Computed values

With SCAN, we obtain for BaPb4SnS6 [C2/m] (remark: doubtful: it includes the strain energy of another functional's geometry) a mixing enthalpy with respect to C2/m Ba5SnS6 and C2/m Pb5SnS6 of 4.930 meV/atom.